Computed values

According to rev-vdW-DF2//r²SCAN+rVV10, the reaction O-H* + Mo(C6H6)2 → O-Mo(C6H6)(C6H6·H)* at a full inhibitor layer of bis(dimethylamino)dimethylsilane (bound by SiMe2(NMe2)2 + H* → SiC4H12N* + C2H7N; 2.1 per nm²) on OH-terminated amorphous SiO₂ (4.1 OH nm⁻²) (1.45 nm² cell) (remark: not checked against measurements; a structure isn't fully relaxed; one patch of a glass that a learned potential made; the slab has a lower form) has a transition-state energy (relative to the separated reactants) of 1.85 eV, a shift of the transition-state energy by the inhibitor (inhibited less uninhibited surface, each at its best site) of 1.84 eV and a reaction energy (from the separated reactants to the adsorbed products) of 1.22 eV.
At the optB88-vdW//r²SCAN+rVV10 level, the reaction HfCl4 → HfCl3* + Cl* at a full inhibitor layer of pyridine (bound by pyridine → pyridine*; 2.5 per nm²) on bare (0001) face of ruthenium (1.57 nm² cell) (remark: not checked against measurements; the inhibitors move aside, over an unknown barrier) shows a transition-state energy (relative to the separated reactants) of -0.84 eV, an activation barrier (from the adsorbed state) of 0.27 eV, a shift of the transition-state energy by the inhibitor (inhibited less uninhibited surface, each at its best site) of 1.40 eV and a reaction energy (from the separated reactants to the adsorbed products) of -1.91 eV.